Calculated properties

| Formula | Symmetry | expt. | Theory | Remark | Result |
|---|---|---|---|---|---|
| cubic nickel monohydride | Fm-3m, #225 | - | PBEsol | - | mean Fermi velocity ⟨vF⟩ 4.332 10⁵ m/s |
| monoclinic ordered TiSi0.5Ge0.5 | C2/m, #12 | - | PBEsol | doubtful | mean Fermi velocity ⟨vF⟩ 3.528 10⁵ m/s |
| SnSb | P4/mmm | - | LDA | doubtful | mean Fermi velocity ⟨vF⟩ 11.37 10⁵ m/s |
| Ru2FePb | Fm-3m | - | r²SCAN | - | mean Fermi velocity ⟨vF⟩ 4.372 10⁵ m/s; largest on-site spin moment 3.362 Bohr magnetons |
| hcp elemental gadolinium | - | ordered moment 6.44 μB (single crystal, for Gd, local 4f moment by spin density integration, below saturation at unstated measurement temperature, excludes conduction electron polarization, polarized neutron diffraction) | RPBE | - | mean Fermi velocity ⟨vF⟩ 3.551 10⁵ m/s; largest on-site spin moment 7.813 Bohr magnetons |
| hcp cobalt metal | P6_3/mmc, #194 | - | PBEsol | doubtful | mean Fermi velocity ⟨vF⟩ 3.387 10⁵ m/s |
| monoclinic Cu1 Ni1 | C2/m, #12 | - | r²SCAN+rVV10 | - | mean Fermi velocity ⟨vF⟩ 2.510 10⁵ m/s |
| metallic silver | - | - | r²SCAN | - | mean Fermi velocity ⟨vF⟩ 14.86 10⁵ m/s |
| hcp Ni | P63/mmc | - | PBEsol | doubtful | mean Fermi velocity ⟨vF⟩ 2.025 10⁵ m/s |
| delafossite PdCoO2 | - | - | PBE | - | mean Fermi velocity ⟨vF⟩ 4.262 10⁵ m/s |
| B2 CoAl | Pm-3m | - | PBEsol | doubtful | mean Fermi velocity ⟨vF⟩ 3.057 10⁵ m/s |
| auricupride (Cu3Au) | - | - | r²SCAN | doubtful | mean Fermi velocity ⟨vF⟩ 9.036 10⁵ m/s |
| L21 Co2MnSi | - | ordered moment 3.6 μB (L21, for Mn) | PBE | - | mean Fermi velocity ⟨vF⟩ 5.373 10⁵ m/s; largest on-site spin moment 2.825 Bohr magnetons |
| hexagonal titanium(II) selenide | P6_3/mmc, #194 | - | PBEsol | doubtful | mean Fermi velocity ⟨vF⟩ 2.538 10⁵ m/s |
| D03 triiron silicide | - | ordered moment 2.23 μB (DO3, for Fe, D site, 8 nearest Fe neighbours, neutron diffraction) | PBEsol | - | mean Fermi velocity ⟨vF⟩ 2.268 10⁵ m/s; largest on-site spin moment 2.468 Bohr magnetons |
| trigonal C1 Nb1 Ta1 | P3m1, #156 | - | PBE | doubtful | mean Fermi velocity ⟨vF⟩ 3.310 10⁵ m/s |
| L12 Ni3Fe | Pm-3m, #221 | - | WC | doubtful | mean Fermi velocity ⟨vF⟩ 3.216 10⁵ m/s |
| rhombohedral Hg1 Se1 Sn1 Te1 | R3m, #160 | - | PBE+D3(BJ) | - | mean Fermi velocity ⟨vF⟩ 2.597 10⁵ m/s |
| hexagonal zirconium(III) nitride | P6_3/mmc, #194 | - | LDA (VWN) | doubtful | mean Fermi velocity ⟨vF⟩ 4.799 10⁵ m/s |